Within r2SCAN meta-GGA, a C atom occupying an O lattice site (C_{O}) in HfO2 in Pca2_1 (charge +2, at a 4-fold site of O, C1 symmetry, local vibrational mode: the highest of 2, mainly a stretch of O-C) (remark: its lab check passed, but had no case like this) is found to have an isotope shift of the harmonic wavenumber (¹³C in place of ¹²C at the defect's C) of -19.2 cm-1 and an isotope shift of the harmonic wavenumber (¹⁸O in place of ¹⁶O at an O 1.48 Å from the defect's C) of -14.8 cm-1. Within r2SCAN meta-GGA, a complex of a Hf atom occupying an Al lattice site and interstitial H (Hf_{Al}–H_{i}) in AlN (charge 0, Cs symmetry, local vibrational mode: the 3rd highest of 3) is found to have an isotope shift of the harmonic wavenumber (D in place of the defect's H) of -339.8 cm-1 and a harmonic H/D wavenumber ratio (D in place of the defect's H) of 1.358. Within r2SCAN meta-GGA, Si on Y's site next to a vacancy of O in cubic Y2O3 in Ia-3 (charge +1, C1 symmetry, local vibrational mode: the 3rd highest of 3, mainly a stretch of O-Si) (remark: its lab check passed, but had no case like this; may lie within the host's longitudinal optical band) is found to have an isotope shift of the harmonic wavenumber (³⁰Si in place of ²⁸Si at the defect's Si) of -3.1 cm-1. A complex of a C atom occupying an As lattice site and an As vacancy (C_{As}–V_{As}) in GaAs (charge +2, Cs symmetry, local vibrational mode: the 2nd highest of 3) was studied in r2SCAN meta-GGA, where its isotope shift of the harmonic wavenumber (¹³C in place of ¹²C at the defect's C) equals -21.1 cm-1. Within r2SCAN meta-GGA, a complex of a P atom occupying a Si lattice site and a Sc atom occupying a Si lattice site (P_{Si}–Sc_{Si}) in 4H-SiC (4H polytype, charge +1, C1 symmetry, local vibrational mode: the only one, mostly of atoms other than the defect's P, in a phonon gap) (remark: its lab check passed, but had no case like this) is found to have an isotope shift of the harmonic wavenumber (¹³C in place of ¹²C at a C 1.75 Å from the defect's P) of -16.6 cm-1. Within r2SCAN meta-GGA, a complex of an Al atom occupying a Ge lattice site and a Si atom occupying a Ge lattice site (Al_{Ge}–Si_{Ge}) in alpha-quartz GeO2 (charge -1, C1 symmetry, local vibrational mode: the 4th highest of 11, shared by the defect's Al and Si, in a phonon gap) (remark: its lab check passed, but had no case like this) is found to have an isotope shift of the harmonic wavenumber (³⁰Si in place of ²⁸Si at the defect's Si) of -5.8 cm-1 and an isotope shift of the harmonic wavenumber (¹⁸O in place of ¹⁶O at an O 1.59 Å from the defect's Si) of -8.2 cm-1. Within r2SCAN meta-GGA, a complex of a N atom occupying an O lattice site and a N atom occupying an O lattice site (N_{O}–N_{O}) in cubic Sc2O3 (charge +1, C2 symmetry, local vibrational mode: the only one, mainly a stretch of N-N) (remark: its lab check passed, but had no case like this) is found to have an isotope shift of the harmonic wavenumber (¹⁵N in place of ¹⁴N at both of the defect's N) of -37.2 cm-1. Within r2SCAN meta-GGA, a complex of a C atom occupying a B lattice site and interstitial H (C_{B}–H_{i}) in cubic BN (charge 0, C3v symmetry, local vibrational mode: the 2nd highest of 2, a bend or wag of H across its bonds to C and N, 2-fold degenerate) is found to have an isotope shift of the harmonic wavenumber (¹³C in place of ¹²C at the defect's C) of -1.2 cm-1. A complex of a C atom occupying an O lattice site and a Sr atom occupying a Zr lattice site (C_{O}–Sr_{Zr}) in monoclinic ZrO2 (charge +2, at a 3-fold site of O, C1 symmetry, local vibrational mode: the 3rd highest of 3) was studied in r2SCAN meta-GGA (remark: its lab check passed, but had no case like this; the structure may be metastable in r2SCAN), where its isotope shift of the harmonic wavenumber (¹³C in place of ¹²C at the defect's C) equals -3.8 cm-1. N on O's site next to Si on La's site in hexagonal La2O3 in P-3m1 (charge 0, at a 4-fold site of O, C1 but nearly Cs symmetry, local vibrational mode: the 4th highest of 5, mainly a stretch of O-Si) was studied in r2SCAN meta-GGA (remark: its lab check passed, but had no case like this), where its isotope shift of the harmonic wavenumber (³⁰Si in place of ²⁸Si at the defect's Si) equals -9.8 cm-1, its isotope shift of the harmonic wavenumber (¹⁵N in place of ¹⁴N at the defect's N) equals -0.6 cm-1 and its isotope shift of the harmonic wavenumber (¹⁸O in place of ¹⁶O at an O 1.70 Å from the defect's Si) equals -18.5 cm-1. Within r2SCAN meta-GGA, a complex of a N atom occupying a S lattice site and a Ti atom occupying a Mo lattice site (N_{S}–Ti_{Mo}) in 2H-MoS2 (2H polytype, at the measured lattice, charge -1, Cs symmetry, local vibrational mode: the 3rd highest of 5) is found to have an isotope shift of the harmonic wavenumber (¹⁵N in place of ¹⁴N at the defect's N) of -15.9 cm-1. Within r2SCAN meta-GGA, a complex of a Si atom occupying a Sb lattice site and interstitial H (Si_{Sb}–H_{i}) in GaSb (charge 0, C3v symmetry, local vibrational mode: the 4th highest of 4) is found to have an isotope shift of the harmonic wavenumber (³⁰Si in place of ²⁸Si at the defect's Si) of -8.1 cm-1. Within r2SCAN meta-GGA, a complex of a Fe atom occupying a Ga lattice site and a Li atom occupying a Ga lattice site (Fe_{Ga}–Li_{Ga}) in GaN (charge -2, Cs symmetry, local vibrational mode: the 4th highest of 9, in a phonon gap) (remark: its lab check passed, but had no case like this) is found to have an isotope shift of the harmonic wavenumber (¹⁵N in place of ¹⁴N at an N 2.02 Å from the defect's Li) of -4.0 cm-1. Within r2SCAN meta-GGA, a complex of a substitutional Si impurity and interstitial Li (Si_{Ge}–Li_{i}) in Ge (at the measured lattice, charge +1, C2v symmetry, local vibrational mode: the 3rd highest of 6) is found to have an isotope shift of the harmonic wavenumber (⁶Li in place of ⁷Li at the defect's Li) of 26.1 cm-1. A complex of an Al atom occupying an In lattice site and a Si atom occupying an In lattice site (Al_{In}–Si_{In}) in bixbyite In2O3 in Ia-3 (charge +1, C1 symmetry, local vibrational mode: the 5th highest of 8 found about its light atoms, mostly of atoms other than the defect's Si and Al) was studied in r2SCAN meta-GGA (remark: its lab check passed, but had no case like this; the structure may be metastable in r2SCAN; the defect has a further local mode, which wasn't calculated), where its isotope shift of the harmonic wavenumber (³⁰Si in place of ²⁸Si at the defect's Si) equals -1.1 cm-1 and its isotope shift of the harmonic wavenumber (¹⁸O in place of ¹⁶O at an O 1.84 Å from the defect's Al) equals -20.2 cm-1. S on As's site next to interstitial H in CuAu-I ordered InGaAs2 in P-4m2 (In and Ga in alternate (001) planes (the real alloy is mostly random), charge 0, Cs symmetry, local vibrational mode: the 2nd highest of 5, a bend or wag of H across its bond to Ga) was studied in r2SCAN meta-GGA, where its isotope shift of the harmonic wavenumber (D in place of the defect's H) equals -228.3 cm-1 and its harmonic H/D wavenumber ratio (D in place of the defect's H) equals 1.409. A complex of a P atom occupying a Te lattice site and interstitial H (P_{Te}–H_{i}) in ZnTe (charge 0, C3v symmetry, local vibrational mode: the 3rd highest of 7 found about its light atoms, 2-fold degenerate) was studied in r2SCAN meta-GGA (remark: the defect has a further local mode, which wasn't calculated), where its isotope shift of the harmonic wavenumber (D in place of the defect's H) equals -18.0 cm-1 and its harmonic H/D wavenumber ratio (D in place of the defect's H) equals 1.059. Within r2SCAN meta-GGA, a complex of an Ag atom occupying a Zn lattice site and an Al atom occupying a Zn lattice site (Ag_{Zn}–Al_{Zn}) in ZnO (charge +1, C1 symmetry, local vibrational mode: the 8th highest of 8, in a phonon gap) (remark: its lab check passed, but had no case like this) is found to have an isotope shift of the harmonic wavenumber (¹⁸O in place of ¹⁶O at an O 1.75 Å from the defect's Al) of -5.7 cm-1. Within r2SCAN meta-GGA, interstitial H (H_{i}) in Cu2O in Pn-3m (charge +1, Cs symmetry, local vibrational mode: the 5th highest of 6 found about its light atoms, mostly of atoms other than the defect's H, in a phonon gap) (remark: its lab check passed, but had no case like this; the structure may be metastable in r2SCAN) is found to have an isotope shift of the harmonic wavenumber (D in place of the defect's H) of -16.6 cm-1, a harmonic H/D wavenumber ratio (D in place of the defect's H) of 1.036 and an isotope shift of the harmonic wavenumber (¹⁸O in place of ¹⁶O at an O 0.98 Å from the defect's H) of -17.9 cm-1. O on As's site next to Si on Al's site in zinc-blende AlAs in F-43m (charge 0, C3v symmetry, local vibrational mode: the 8th highest of 8, 2-fold degenerate, in a phonon gap) was studied in r2SCAN meta-GGA (remark: its lab check passed, but had no case like this), where its isotope shift of the harmonic wavenumber (¹⁸O in place of ¹⁶O at the defect's O) equals -1.9 cm-1. Within r2SCAN meta-GGA, a complex of a Hf atom occupying an Al lattice site and interstitial H (Hf_{Al}–H_{i}) in θ-Al2O3 (charge -1, Cs symmetry, local vibrational mode: the 2nd highest of 3) is found to have an isotope shift of the harmonic wavenumber (D in place of the defect's H) of -408.5 cm-1 and a harmonic H/D wavenumber ratio (D in place of the defect's H) of 1.378. Within r2SCAN meta-GGA, Si on Hf's site next to Y on Hf's site in HfSiO4 in I41/amd (charge -1, Cs symmetry, local vibrational mode: the only one, mostly of atoms other than the defect's Si, in a phonon gap) (remark: its lab check passed, but had no case like this) is found to have an isotope shift of the harmonic wavenumber (³⁰Si in place of ²⁸Si at the defect's Si) of -1.6 cm-1 and an isotope shift of the harmonic wavenumber (¹⁸O in place of ¹⁶O at an O 1.73 Å from the defect's Si) of -23.5 cm-1. A complex of a C atom occupying an O lattice site and an O vacancy (C_{O}–V_{O}) in ZrHfO4 in Pc (polar orthorhombic phase, Hf and Zr in alternate (001) planes, charge +2, at a 3-fold site of O, C1 symmetry, local vibrational mode: the only one, an asymmetric Zr-C-Hf stretch) was studied in r2SCAN meta-GGA (remark: its lab check passed, but had no case like this; may lie within the host's longitudinal optical band), where its isotope shift of the harmonic wavenumber (¹³C in place of ¹²C at the defect's C) equals -25.2 cm-1 and its isotope shift of the harmonic wavenumber (¹⁸O in place of ¹⁶O at an O 1.57 Å from the defect's C) equals -2.1 cm-1. Within r2SCAN meta-GGA, a complex of an O vacancy and interstitial H (V_{O}–H_{i}) in alpha-SnO in P4/nmm (charge +1, Cs but nearly D2d symmetry, local vibrational mode: the highest of 3) (remark: the H fills the vacancy) is found to have an isotope shift of the harmonic wavenumber (D in place of the defect's H) of -233.9 cm-1 and a harmonic H/D wavenumber ratio (D in place of the defect's H) of 1.365.